Simulation summary

Formula & Case & Theory & Remark & Result \\
\hline
the aqueous cleavage of the Si-O bond of Si(OH)2F-OH by HF with H3PO4 & 3 further explicit waters, etchant at 1 mol/L, its parts already together, associative path & ωB97M-V/C-PCM//B3LYP-D4 & this method missed its lab check & Gibbs energy of the reactant complex relative to the separated reactants (25 °C) 22.0 kJ/mol; Gibbs energy of the first transition state relative to the separated reactants (Si-F forms and H transfer, 25 °C) 52.3 kJ/mol; Gibbs energy of the first intermediate relative to the separated reactants (adduct, 25 °C) 18.7 kJ/mol; Gibbs energy of the second intermediate relative to the separated reactants (adduct, 25 °C) 31.7 kJ/mol; Gibbs energy of the third intermediate relative to the separated reactants (adduct, 25 °C) 17.1 kJ/mol; Gibbs energy of the third transition state relative to the separated reactants (Si-O breaks, 25 °C) 22.7 kJ/mol \\
NH3-assisted hydrolysis of the Si-H bond in SiH(GeH3)2-H, a SiGe cluster model, in water & 3 extra explicit H2O, [etchant] = 1 M, associative pathway & r²SCAN-D4/SMD//B3LYP-D4 & this method missed its lab check & Gibbs energy of the reactant complex relative to the separated reactants (25 °C) 29.3 kJ/mol; Gibbs energy of the first transition state relative to the separated reactants (Si-O forms and H transfer, 25 °C) 72.4 kJ/mol; Gibbs energy of the first intermediate relative to the separated reactants (adduct, 25 °C) 57.7 kJ/mol; Gibbs energy of the second intermediate relative to the separated reactants (with the bond broken and a new group on the center, 25 °C) 85.3 kJ/mol; Gibbs energy of the product complex relative to the separated reactants (25 °C) -40.8 kJ/mol \\
acid-assisted (H3O⁺) Si–N bond breaking by H2O at Si(NH2)2-NH in the Si3N4 model ring Si(NH2)2NH(SiH2NH)3 in aqueous medium & 3 extra explicit H2O, [etchant] = 1 M, associative pathway & r²SCAN-D4/SMD//B3LYP-D4 & this method missed its lab check & Gibbs energy of the reactant complex relative to the separated reactants (25 °C) -18.7 kJ/mol; Gibbs energy of the first transition state relative to the separated reactants (Si-O forms, 25 °C) 4.3 kJ/mol; Gibbs energy of the first intermediate relative to the separated reactants (adduct, 25 °C) -14.1 kJ/mol; Gibbs energy of the second transition state relative to the separated reactants (H transfer, 25 °C) -18.0 kJ/mol; Gibbs energy of the second intermediate relative to the separated reactants (adduct, 25 °C) -13.9 kJ/mol; Gibbs energy of the third transition state relative to the separated reactants (2 H transfers, 25 °C) -2.1 kJ/mol \\
Si(CH3)(OH)2-NHSiH3 + 2 HF reaction (aqueous, Si-N cleavage, SiCN cluster model) & reactants plus 3 explicit H2O, preformed etchant complex conc. 1 M, associative mechanism & PBE0-D3(BJ)/SMD//B3LYP-D4 & this method missed its lab check & Gibbs energy of the reactant complex relative to the separated reactants (25 °C) 14.5 kJ/mol; Gibbs energy of the first transition state relative to the separated reactants (Si-F forms, 25 °C) 43.0 kJ/mol; Gibbs energy of the intermediate relative to the separated reactants (adduct, 25 °C) 4.9 kJ/mol; Gibbs energy of the second transition state relative to the separated reactants (Si-N breaks, 25 °C) 10.1 kJ/mol; Gibbs energy of the product complex relative to the separated reactants (25 °C) -44.3 kJ/mol \\
the aqueous cleavage of the Si-O bond of Si(OH)2-O in the ring Si(OH)2O(SiH2O)3 (a cluster model of SiO2) by F⁻ with NH4⁺ & 3 further explicit waters, etchant at 1 mol/L, its parts already together, associative path & ωB97M-V/SMD//B3LYP-D4 & this method missed its lab check & Gibbs energy of the reactant complex relative to the separated reactants (25 °C) 15.8 kJ/mol; Gibbs energy of the first transition state relative to the separated reactants (Si-F forms, 25 °C) 36.5 kJ/mol; Gibbs energy of the intermediate relative to the separated reactants (adduct, 25 °C) 18.8 kJ/mol; Gibbs energy of the second transition state relative to the separated reactants (Si-O breaks, 25 °C) 59.5 kJ/mol; Gibbs energy of the product complex relative to the separated reactants (25 °C) 27.3 kJ/mol \\
oxidation of the Ge–H bond in the SiGe cluster model Ge(SiH3)2(OH)–H by HO2⁻ in water & oxidation by a one-step mechanism, 1 mol dm⁻³ etchant, 3 explicit water molecules added & ωB97M-V/C-PCM//B3LYP-D4 & this method missed its lab check & Gibbs energy of the reactant complex relative to the separated reactants (25 °C) 20.8 kJ/mol; Gibbs energy of the product complex relative to the separated reactants (25 °C) -358.5 kJ/mol \\
aqueous cleavage of the Si-O bond of Si(C2H5)(CH3)2-OSiH3 (a cluster model of a silylated oxide or low-k film) by F⁻ & 3 extra explicit H2O, [etchant] = 1 M, associative pathway & ωB97M-V/SMD//B3LYP-D4 & this method missed its lab check & Gibbs energy of the reactant complex relative to the separated reactants (25 °C) 37.8 kJ/mol; Gibbs energy of the first transition state relative to the separated reactants (Si-F forms, 25 °C) 88.9 kJ/mol; Gibbs energy of the intermediate relative to the separated reactants (adduct, 25 °C) 76.6 kJ/mol; Gibbs energy of the second transition state relative to the separated reactants (Si-O breaks, 25 °C) 82.8 kJ/mol; Gibbs energy of the product complex relative to the separated reactants (25 °C) 54.4 kJ/mol \\
the aqueous cleavage of the Si-Si bond of Si(SiH3)(OH)2-SiH3 (a cluster model of silicon) by HF2⁻ & 6 further explicit waters, etchant at 1 mol/L, associative path & ωB97M-V/SMD//B3LYP-D4 & this method missed its lab check & Gibbs energy of the reactant complex relative to the separated reactants (25 °C) 17.2 kJ/mol; Gibbs energy of the first transition state relative to the separated reactants (Si-F forms, 25 °C) 45.5 kJ/mol; Gibbs energy of the first intermediate relative to the separated reactants (adduct, 25 °C) 35.4 kJ/mol; Gibbs energy of the second transition state relative to the separated reactants (Si-Si breaks, 25 °C) 57.1 kJ/mol; Gibbs energy of the second intermediate relative to the separated reactants (with the bond broken and a new group on the center, 25 °C) 38.8 kJ/mol; Gibbs energy of the third transition state relative to the separated reactants (H transfer, 25 °C) 40.9 kJ/mol \\
water-induced Mo–O bond scission in aqueous MoO2(OH)-OMoO2OH (a molecular model of MoO3) & hydrolyzed in pure water, 6 more waters included explicitly & LC-ωPBE-D3(BJ)/SMD//B3LYP-D4 & this method missed its lab check; includes the metal's uptake of water; the metal may hold too few waters; forms with a further bridge, which can be much lower, were left out & Gibbs energy of the reactant complex relative to the separated reactants (25 °C) -27.2 kJ/mol; Gibbs energy of the transition state relative to the separated reactants (Mo-O breaks, 25 °C) 26.7 kJ/mol; Gibbs energy of the product complex relative to the separated reactants (25 °C) -7.6 kJ/mol \\
the aqueous cleavage of the Si-N bond of SiF3-NHBH2 (a cluster model of SiBN) by F⁻ & 3 further explicit waters, etchant at 1 mol/L, associative path & DLPNO-CCSD(T)/CBS//B3LYP-D4 plus ωB97M-V/SMD solvation & this method missed its lab check & Gibbs energy of the reactant complex relative to the separated reactants (25 °C) 23.3 kJ/mol; Gibbs energy of the first intermediate relative to the separated reactants (adduct, 25 °C) -27.7 kJ/mol; Gibbs energy of the second transition state relative to the separated reactants (Si-O forms, 25 °C) -6.9 kJ/mol; Gibbs energy of the second intermediate relative to the separated reactants (adduct, 25 °C) -9.4 kJ/mol; Gibbs energy of the third transition state relative to the separated reactants (Si-N breaks and 3 H transfers, 25 °C) 61.2 kJ/mol; Gibbs energy of the product complex relative to the separated reactants (25 °C) -70.5 kJ/mol \\
acid hydrolysis of the B-O bond in B(OH)2-OSi(OH)3 (a borosilicate glass cluster model) with H3O⁺ in aqueous solution & 4 extra explicit H2O, [etchant] = 1 M, associative pathway & PBE0-D3(BJ)/SMD//B3LYP-D4 & this method missed its lab check; probably too high, as the hydronium must stay beside the bond & Gibbs energy of the reactant complex relative to the separated reactants (25 °C) 20.1 kJ/mol; Gibbs energy of the first transition state relative to the separated reactants (B-O forms, 25 °C) 54.6 kJ/mol; Gibbs energy of the first intermediate relative to the separated reactants (adduct, 25 °C) 41.1 kJ/mol; Gibbs energy of the second intermediate relative to the separated reactants (adduct, 25 °C) 58.6 kJ/mol; Gibbs energy of the third transition state relative to the separated reactants (B-O breaks and H transfer, 25 °C) 61.0 kJ/mol; Gibbs energy of the product complex relative to the separated reactants (25 °C) 22.8 kJ/mol \\
wet-etch step cleaving the Ge-H bond of Ge(SiH3)3-H (SiGe cluster model) with F⁻ and NH4⁺ in water & microsolvated by 3 additional H2O, c(preassociated etchant) = 1 mol/L, direct path without an adduct & ωB97M-V/C-PCM//B3LYP-D4 & this method missed its lab check & Gibbs energy of the reactant complex relative to the separated reactants (25 °C) 39.9 kJ/mol; Gibbs energy of the transition state relative to the separated reactants (Ge-F forms, Ge-H breaks and H transfer, 25 °C) 157.6 kJ/mol; Gibbs energy of the product complex relative to the separated reactants (25 °C) 62.6 kJ/mol \\